DFT results

With r²SCAN, we obtain for nickel-doped ZrO$_2$ in the polar Pca2_1 phase, Ni on 3.12% of cation sites with compensating V_O on 1.56% of O sites (fully relaxed (zero stress), one Zr$_{31}$NiO$_{63}$ SQS realization, single ferroelectric domain, Voigt axes 1 ∥ long lattice vector and 3 ∥ P counted from fluorite) (remark: not checked against measurements) an elastic constant C$_{44}$ of 80 GPa, an elastic constant C$_{55}$ of 76 GPa and an elastic constant C$_{66}$ of 109 GPa. With LDA, we obtain for bismuth-doped ZrO$_2$ in the polar Pca2_1 phase, Bi on 6.25% of cation sites with compensating V_O on 1.56% of O sites (fully relaxed (zero stress), one Zr$_{30}$Bi$_2$O$_{63}$ SQS realization, single ferroelectric domain, Voigt axes 1 ∥ long lattice vector and 3 ∥ P counted from fluorite) (remark: not checked against measurements) an elastic constant C$_{44}$ of 82 GPa, an elastic constant C$_{55}$ of 83 GPa and an elastic constant C$_{66}$ of 114 GPa. With r2SCAN+rVV10, we obtain for La- and F-doped o-Hf$_{0.5}$Zr$_{0.5}$O$_2$ (Pca2₁), La on 6.25% of cation sites and F on 3.12% of anion sites (fully relaxed (zero stress), one Hf$_{15}$Zr$_{15}$La$_2$O$_{62}$F$_2$ SQS realization, single ferroelectric domain, Voigt axes 1 ∥ long lattice vector and 3 ∥ P counted from fluorite) (remark: not checked against measurements) an elastic constant C$_{44}$ of 86 GPa, an elastic constant C$_{55}$ of 82 GPa and an elastic constant C$_{66}$ of 118 GPa. With r2SCAN+rVV10, we obtain for Hf$_{0.5}$Zr$_{0.5}$O$_2$ (polar orthorhombic, Pca2_1) co-doped with La on 12.5% and Ge on 6.25% of cation sites, with charge-compensating vacancies on 3.12% of the O sublattice (fully relaxed (zero stress), one Hf$_{13}$Zr$_{13}$La$_4$Ge$_2$O$_{62}$ SQS realization, single ferroelectric domain, Voigt axes 1 ∥ long lattice vector and 3 ∥ P counted from fluorite) (remark: not checked against measurements) an elastic constant C$_{44}$ of 56 GPa, an elastic constant C$_{55}$ of 50 GPa and an elastic constant C$_{66}$ of 83 GPa. With r2SCAN+rVV10, we obtain for polar orthorhombic (Pca21) ZrO2 with Ta on 6.25% of the cation sites and N on 3.12% of the anion sites (stress-free, one quasi-random Zr30Ta2O62N2 cell, single domain, axis 1 the long one and 3 along the polarization as counted from fluorite) (remark: not checked against measurements) an elastic constant C$_{44}$ of 88 GPa, an elastic constant C$_{55}$ of 89 GPa and an elastic constant C$_{66}$ of 125 GPa. With r²SCAN, we obtain for Si-substituted Pca2₁ ZrO$_2$, 6.25% of cation sites (coherently strained (111) film, 0% biaxial, disorder represented by one Zr$_{30}$Si$_2$O$_{64}$ quasirandom cell, single ferroelectric domain, 1-axis long, 3-axis parallel to the fluorite-referenced polarization) (remark: not checked against measurements; the polar phase is strongly distorted) an elastic constant C$_{44}$ of 75 GPa, an elastic constant C$_{55}$ of 21 GPa and an elastic constant C$_{66}$ of 79 GPa. Calculations on beryllium-doped Hf$_{0.5}$Zr$_{0.5}$O$_2$ in the polar Pca2_1 phase, Be on 3.12% of cation sites with compensating V_O on 1.56% of O sites (coherently strained (001) film, -2% biaxial, disorder represented by one Zr$_{16}$Hf$_{15}$BeO$_{63}$ quasirandom cell, single ferroelectric domain, 1-axis long, 3-axis parallel to the fluorite-referenced polarization) with r²SCAN (remark: not checked against measurements) yield an elastic constant C$_{44}$ of 89 GPa, an elastic constant C$_{55}$ of 85 GPa and an elastic constant C$_{66}$ of 129 GPa. With r2SCAN+rVV10, we obtain for polar orthorhombic (Pca21) HfO2 ((111) film at -1% biaxial strain, single domain, axis 1 the long one and 3 along the polarization as counted from fluorite) (remark: not checked against measurements) an elastic constant C$_{44}$ of 102 GPa, an elastic constant C$_{55}$ of 106 GPa and an elastic constant C$_{66}$ of 149 GPa.